First-principles data

With r2SCAN+rVV10, we obtain for the band of the bend of OH bonded to Si (mixed with the Si-O stretch of OH bonded to Si; the lower in wavenumber of 2 such; 2 modes per cell) at the reacting site after the step O-H* + (O)2Hf(C5H5)(NMe2)* → (O)3Hf(C5H5)* + HNMe2 (earlier: HfCp(NMe2)3 binds at O-H and loses NMe2 as HNMe2, then the grafted group loses NMe2 as HNMe2 to another O-H) on amorphous SiO2 with 4.1 OH per nm² (1.5 nm² cell) (remark: one small patch, and a learned potential made the glass; the product may have lower forms) a share of the named motion in the band of 54 %.